DFT results

| Formula | System | Method | Remark | Φ_(surface+adsorbate) [eV] |
|---|---|---|---|---|
| clean Ru(0001) surface | reacted SiMe3F (split into C2H6FSi (on Ru) and CH3 (on Ru)), adsorption density 0.99 nm⁻² | r2SCAN on r2SCAN+rVV10 geometries | other products may be lower | 4.33 |